{"compound": "thallium bismuth manganese fluoride TlBiMnF6", "space_group": "#163", "method": "HSE06", "maximum absolute local magnetic moment on Mn (atomic-sphere integration) [μ_B]": 4.29}
{"compound": "lanthanum cobalt ruthenium oxide La4Co3RuO12", "space_group": "#2", "method": "HSE06", "maximum absolute local magnetic moment on Co (atomic-sphere integration) [μ_B]": 2.63, "maximum absolute local magnetic moment on Ru (atomic-sphere integration) [μ_B]": 1.67, "maximum absolute local magnetic moment on O (atomic-sphere integration) [μ_B]": 0.15}
{"compound": "RbTl2TiBr6", "space_group": "P-1", "method": "HSE06", "maximum absolute local magnetic moment on Ti (atomic-sphere integration) [μ_B]": 0.87}
{"compound": "sodium uranium vanadium oxide Na2UV2O6", "space_group": "#12", "method": "HSE06", "maximum absolute local magnetic moment on V (atomic-sphere integration) [μ_B]": 1.84, "maximum absolute local magnetic moment on U (atomic-sphere integration) [μ_B]": 1.02}
{"compound": "cerium mercury indium bromide CeHg2In3Br6", "space_group": "#12", "method": "HSE06", "maximum absolute local magnetic moment on Ce (atomic-sphere integration) [μ_B]": 0.99}
{"compound": "CrTaMoO6", "space_group": "C2/c", "method": "HSE06", "maximum absolute local magnetic moment on Cr (atomic-sphere integration) [μ_B]": 2.46, "maximum absolute local magnetic moment on Mo (atomic-sphere integration) [μ_B]": 1.16}
{"compound": "Sr2Mn2CmO7", "space_group": "I4/mmm", "method": "HSE06", "magnitude of the largest Cm magnetic moment within an atomic sphere [μ_B]": 6.68, "maximum absolute local magnetic moment on Mn (atomic-sphere integration) [μ_B]": 3.05}
{"compound": "K2FeCl4", "space_group": "P21", "method": "HSE06", "maximum absolute local magnetic moment on Fe (atomic-sphere integration) [μ_B]": 3.48}
{"compound": "C4H8O8V", "space_group": "#41", "method": "HSE06", "maximum absolute local magnetic moment on V (atomic-sphere integration) [μ_B]": 0.71, "maximum absolute local magnetic moment on O (atomic-sphere integration) [μ_B]": 0.12}
{"compound": "Rb2KUBr8", "space_group": "P2/m", "method": "HSE06", "maximum absolute local magnetic moment on U (atomic-sphere integration) [μ_B]": 1.17}
{"compound": "francium potassium copper chloride Fr2KCu2Cl6", "space_group": "#12", "method": "HSE06", "maximum absolute local magnetic moment on Cu (atomic-sphere integration) [μ_B]": 0.36}
{"compound": "silver copper fluoride AgCu3F7", "space_group": "#2", "method": "HSE06", "maximum absolute local magnetic moment on Cu (atomic-sphere integration) [μ_B]": 0.82}